First-principles data

With DFT-PBEsol, we obtain for rhombohedral ordered GaAs₀.₅Sb₀.₅ (R3m, No. 160) (lattice parameters set to In₂AsSb values) (remark: doubtful) an electronic DOS in a window of about ±0.2 eV centered on the Fermi energy of 0.079 states/eV per atom. With revTPSS, we obtain for trigonal ordered WSe₀.₂₅Te₁.₇₅ (P3m1, No. 156) (ε_[11̄00] = -2%, uniaxial) (remark: doubtful) a directional harmonic mean hole mass ⟨1/m_h*⟩⁻¹ of 0.627 m_0. With DFT-PBEsol, we obtain for orthorhombic PbHg₂Zn₂S₅ (Imm2, No. 44) a conduction-band effective mass of 0.46 m_0. Calculations on BiVSe4 (Cm) with r²SCAN+rVV10 yield a net spin moment of 0.11 Bohr magnetons per atom.